Simulation summary

1. clean Ge(100)-p(2×2) surface with asymmetric dimers, surface Ge atom (bonded to 3 Ge, and to W of the adsorbate; 0.4 Å below the adsorbate-free surface's top heavy atom; one of 2 alike) beside the adsorbed product of the step WF5* → WF4* + F* (earlier: WF6 dissociates at its bond to F), surface concentration Γ = 0.78 nm⁻²: r2SCAN+rVV10 (remark: the product may have lower forms) lower end of the Ge–Ge bond-length range 2.46 angstrom, d_max(Ge–Ge) 2.52 angstrom, substrate–adsorbate bond distance d(Ge–W) 2.63 angstrom